{"formula": "K2LiInCl6", "sg": "P-3m1", "xc": "DFT (PBEsol)", "electron band mass [mₑ]": 0.57}